DFT results

Calculations on barium technetium oxide (BaTc₂O₈) (C2/m) with r²SCAN yield an effective mass of electrons of 3.50 mₑ.
With r²SCAN, we obtain for MoIr₂Zn₂ intermetallic (Cmmm) a 4d-projected electron count per Mo site in the occupied bands of 5.1, an occupied Mo 4d band center relative to the Fermi level of -3.13 eV, a 5d-projected electron count per Ir site in the occupied bands of 8.1, an occupied Ir 5d band center relative to the Fermi level of -3.13 eV, a 3d-projected electron count per Zn site in the occupied bands of 10 and an occupied Zn 3d band center relative to the Fermi level of -7.36 eV.
With r²SCAN, we obtain for Nb₄SnC₂Bi (P6̄m2) a width of the photon-energy range with hyperbolic dispersion of 0.00 eV and a ⟨ε2^inter⟩ (800–2500 nm) of 39.
Calculations on manganese vanadium oxide (MnVO₄) (Pc) with r2SCAN+U yield a total magnetic moment per atom of 0.67 μ_B/atom.
Calculations on AgGeTaO₅ (C2/c) with r2SCAN shifted to the HSE06 gap yield a direct-transition absorption onset at α = 1 × 10⁴ cm⁻¹ of 4.48 eV, a calculated offset of the absorption onset above the band gap of 0.52 eV, a direct-transition absorption onset at α = 10 × 10⁴ cm⁻¹ of 4.65 eV, an absorption coefficient at 589 nm from direct transitions of 0.00 per μm and an ideal solar cell efficiency η (thickness L = 0.5 μm, direct absorption) of 0.0 %.
With r²SCAN, we obtain for strontium calcium hydride (Sr₆CaH₁₂) (R3̄) a density of states at the Fermi level of 0.22 per eV per atom.
With r²SCAN, we obtain for Cu₇In intermetallic (Fm3̄m) a distance between nearest copper atoms of 2.62 Å and a distance between the nearest copper and indium atoms of 2.62 Å.
With HSE, we obtain for Tl₃O₂H (C2/m) a calculated band gap of 1.21 eV.
Calculations on ordered Hf₀.₅Zr₀.₅Si (Pmn2₁) with r²SCAN yield an unscreened Drude plasma frequency ħω_p of 2.88 eV, a lowest plasmon frequency of 18.43 eV, a solar-weighted absorptance of an optically thick sample of 45 %, a visible light transmission (VLT) through a 10 nm film of 27 %, a width of the photon-energy range with hyperbolic dispersion of 0.00 eV and a ⟨ε2^inter⟩ (800–2500 nm) of 40.
Calculations on Au₄Ba₂Ge₃As (P4̄m2) with r²SCAN yield a reflectance (λ = 450 nm) of 48 %, a reflectance (λ = 550 nm) of 46 %, a reflectance (λ = 633 nm) of 51 % and a reflectance (λ = 650 nm) of 53 %.
Calculations on Sr3Pd8Zn (R3m) with r²SCAN yield an absorption cross section per unit volume of a small sphere in water from 400 to 700 nm of 20 μm²/μm³ and an absorption cross section per unit volume of a small sphere in water from 700 to 1350 nm of 4.9 μm²/μm³.
With r²SCAN, we obtain for protactinium hydride (Pa₂H₅) (Ibam) a cell volume per atom of 9.8 Å3/atom.
With r²SCAN, we obtain for TiWMn2 (P4/mmm) a ρλ along the worst axis of 16.0 ×10⁻¹⁶ Ω m².
Calculations on RbEuSiS4 (P212121) with r2SCAN+rVV10 yield a cell volume per atom of 26.1 Å3/atom.
Calculations on C₇H₁₄O₂Cl₂ (P1) with r2SCAN+rVV10 yield an E_above_hull of 132 meV atom⁻¹, a cohesive energy per atom of 4.16 eV/atom and a calculated density of 1.43 g cm⁻³.
Calculations on YTiGa intermetallic (P4/nmm) with r²SCAN yield an absorption cross section per unit volume of a small sphere in water from 400 to 700 nm of 18 μm²/μm³ and an absorption cross section per unit volume of a small sphere in water from 700 to 1350 nm of 5.4 μm²/μm³.
Calculations on ordered Mg₀.₂₅Zn₀.₇₅O (Cm) with r²SCAN yield a zz component of the Mg electric-field-gradient tensor in its principal axis system of 0.43 ×10²¹ V/m², an EFG asymmetry parameter η at the Mg site of 0.56, an absolute value of the nuclear quadrupole coupling constant of magnesium of 2.09 MHz and a highest zero-field quadrupole resonance frequency of the Mg nuclei of 0.595 MHz.
With r2SCAN+U, we obtain for W₂Ca₃Si₃O₁₂ (Ia3̄d) a size of the spin moment per tungsten atom with spin-orbit interaction included of 1.49 μ_B.
With r²SCAN, we obtain for CrNi3 (I4/mmm) an absorption cross section per unit volume of a small sphere in water from 400 to 700 nm of 9.7 μm²/μm³ and an absorption cross section per unit volume of a small sphere in water from 700 to 1350 nm of 3.7 μm²/μm³.
Calculations on yttrium rhodium oxide (YRhO₃) (Cmcm) with r²SCAN yield a cell volume per atom of 11.2 Å3/atom.
With r²SCAN, we obtain for La6Si7Br3 (Pmmn) a bulk modulus B0 of 60 GPa.
With r2SCAN+U, we obtain for barium copper aluminum fluoride (Ba₂Cu₂AlF₁₁) (P3₂) a calculated band gap of 3.41 eV.
With r²SCAN, we obtain for La3Pd2Au9 (Immm) an unscreened Drude plasma frequency ħω_p of 3.43 eV, an unscreened plasma energy (minimum over polarisation directions) of 2.71 eV, a lowest plasmon frequency of 23.24 eV, a plasmonic quality factor −ε1/ε2 at 633 nm of 0.09, a solar-weighted absorptance of an optically thick sample of 42 % and a visible light transmission (VLT) through a 10 nm film of 32 %.
With HSE, we obtain for RbCsSiSe₃ (C2/m) a calculated band gap of 3.07 eV.
With r2SCAN+rVV10, we obtain for Cs4PaSe4 (I-42m) a formation energy from the elements of -1.44 eV/atom.
With r²SCAN, we obtain for Hf₂RhCu intermetallic (P4/mmm) an elastic constant C11 of 235 GPa, an elastic constant C12 of 116 GPa, an elastic constant C13 of 141 GPa, an elastic constant C33 of 218 GPa, an elastic constant C44 of 61.6 GPa and an elastic constant C66 of 29.0 GPa.
Calculations on rubidium potassium plutonium bromide (Rb₃K₃PuBr₈) (R3̄m) with r2SCAN+U yield an absolute value of the nuclear quadrupole coupling constant of potassium of 0.862 MHz and a highest zero-field quadrupole resonance frequency of the K nuclei of 0.450 MHz.
Calculations on fergusonite LaNbO4 (C2/c) with r²SCAN yield an elastic constant C11 of 171 GPa, an elastic constant C12 of 49.1 GPa, an elastic constant C13 of 107 GPa, an elastic constant C22 of 169 GPa, an elastic constant C23 of 91.3 GPa and an elastic constant C33 of 239 GPa.
With r²SCAN, we obtain for BaSrZnIn intermetallic (F4̄3m) a CIE 1976 lightness of 83, an a* value of -5, a color parameter b* of 0.00 and a chroma (C*ab) of 5.
With HSE, we obtain for VScSbO₆ (C2/c) a largest sphere-integrated V moment magnitude of 0.80 μ_B.
Calculations on C8H6Cu2I2N2 (P21/c) with HSE yield a calculated band gap of 1.79 eV.
With r²SCAN, we obtain for MoMnCo₆ intermetallic (Pmm2) a formation energy from the elements of 0.13 eV/atom.